Computed values

HgInAlTe4 (I-4); HISS+SOC; volume 34.1 Å³/atom